First-principles data

hydrogen-passivated Si0.5Ge0.5(100)-2×1 surface with a single H bonded to every dimer atom, etch step (*Ge)2(*SiH)Ge• + SF6(g) → (*Ge)2(*SiH)GeF + SF5(g) (the dangling bond taking F from SF6), computational cell spanning 1.22 nm² in the surface plane by r²SCAN+rVV10 (remark: its k-points omit Γ, so the gap may be too wide; one random arrangement of the alloy) → lowest unoccupied level of the slab (after the step, with any gaseous product gone, relative to vacuum) -3.73 eV
hydrogen-terminated germanium (111) with one Ge-H bond per top-layer atom, etch step (*Ge)SiH3 + HF(g) → *GeH + SiH3F(g) (HF breaking the last Si-Ge back bond), computational cell spanning 1.25 nm² in the surface plane by HSE06-D3(BJ)//r²SCAN+rVV10 (remark: its k-points omit Γ, so the gap may be too wide) → lowest unoccupied level of the slab (after the step, with any gaseous product gone, relative to vacuum) -3.05 eV
otherwise hydrogen-terminated 4H-SiC(000-1) surface, reaction F* + H* → HF(g) (recombinative desorption) at two neighbouring top atoms (C-F and C-H), calculated in a cell of 0.98 square nanometers by r²SCAN+rVV10 (remark: its k-points omit Γ, so the gap may be too wide) → lowest unoccupied level of the slab (after the step, with any gaseous product gone, relative to vacuum) -3.15 eV
α-cristobalite SiO2(101) with 4.9 Si-CH3 per nm², etch step (*O)3Si(CH3) + HF(g) + HF(g) → (*O)3SiF + CH4(g) + HF(g) (HF replacing CH3, with a second HF as the proton's relay), 1.63 nm² cell by HSE06-D3(BJ)//r²SCAN+rVV10 → lowest unoccupied level of the slab (after the step, with any gaseous product gone, relative to vacuum) -0.82 eV